tetragonal GaAu₅Mg₂ (No. 139) by r²SCAN -> mean interband ε″ (800–2500 nm) 49
monoclinic C₁₈H₁₇IO₃ (No. 4) by r2SCAN with spin–orbit coupling -> spin splitting of the valence band 0.00 meV, conduction-band spin splitting Δc 0.00 meV
Tl2InPaSe4 (P2/m) by r2SCAN+rVV10 -> volume 29 Å³/atom
tetragonal U₂BaTe₅ (No. 140) by r2SCAN+rVV10 -> me* 4.60 m_e
monoclinic Sr₂B₂O₅ (No. 14) by r2SCAN shifted to the HSE06 gap -> principal refractive index at 589 nm (34° from a) 1.60, n at 589 nm along the indicatrix axis 31° from the crystallographic c axis 1.67, refractive index n along [010] at λ = 589 nm 1.68
pyrochlore Mn₂Tl₂O₇ by r2SCAN+U -> saturation magnetization 0.57 T [observed: saturation magnetisation 0.4 T]
hexagonal IrLaGe (No. 194) by r²SCAN -> CIELAB lightness L* 74, CIELAB a* 4, CIELAB b* -2, CIE 1976 a,b chroma 5
tetragonal Pt₃LaSb (No. 107) by r²SCAN -> electron occupation of the 5s subshell per antimony atom 1.5, DOS-weighted average of E − EF over occupied Sb 5s states -10.66 eV, electron occupation of the 5p subshell per antimony atom 3.3, DOS-weighted average of E − EF over occupied Sb 5p states -4.54 eV
monoclinic BaGeTe₂ (No. 15) by r2SCAN+rVV10 -> single-crystal elastic constant C46 0.6 GPa
orthorhombic Ta₆Si₅ (No. 72) by r²SCAN -> imaginary part of the interband dielectric function at 0.5 eV 86, imaginary part of the interband dielectric function at 0.75 eV 48, imaginary part of the interband dielectric function at 1 eV 41, imaginary part of the interband dielectric function at 1.25 eV 32, imaginary part of the interband dielectric function at 1.5 eV 28, imaginary part of the interband dielectric function at 2 eV 19
monoclinic Nb₂Mg₂CuO₈ (No. 15) by r2SCAN+U -> mean net atomic charge of Cu from Bader analysis 1.35 e, mean net atomic charge of Mg from Bader analysis 1.75 e, mean net atomic charge of Nb from Bader analysis 2.84 e, mean net atomic charge of O from Bader analysis -1.32 e
triclinic CrS₂O₈ (No. 1) by r2SCAN+U -> effective valence band density of states (300 K) 3.1e+20 cm^-3, energy separation to the next valence band of the same spin 0.01 eV, energy separation between the spin-up and spin-down valence-band maxima 0.39 eV
monoclinic ZnAu₄Pd (No. 12) by r²SCAN -> volume 16 Å³/atom
tetragonal BiZnPd₆ (No. 123) by r²SCAN -> EFG tensor eigenvalue Vzz for Zn 0.26 ×10²¹ V/m², η of the EFG at Zn 0.00, unsigned quadrupole coupling constant (QCC) of Zn 0.763 MHz, highest zero-field quadrupole resonance frequency of the Zn nuclei 0.229 MHz, EFG tensor eigenvalue Vzz for Bi 5.53 ×10²¹ V/m², η of the EFG at Bi 0.00
tetragonal ZnNaK₂H₅ (No. 140) by r2SCAN shifted to the HSE06 gap -> photon energy hν at the 1 per micron onset of direct absorption 4.19 eV, calculated offset of the absorption onset above the band gap 0.15 eV, photon energy hν at the 10 per micron onset of direct absorption 5.16 eV, α_direct at λ = 589 nm 0.00 per μm, theoretical maximum power conversion efficiency of a 0.5 μm thick solar cell from direct absorption 0.0 %
monoclinic Ni₂Sr₃As₄ (No. 12) by r²SCAN -> mean net atomic charge of Sr from Bader analysis 1.40 e, mean net atomic charge of Ni from Bader analysis -0.32 e, mean net atomic charge of As from Bader analysis -0.89 e